Calculated properties

compound & symmetry & theory & remark & mixing energy relative to Be and Zr in the P63/mmc structure [meV/atom] \\
\hline
ZrBe & C2/m & DFT-PBE & doubtful: the cell and its end members may not have kept one structure & 26.81 \\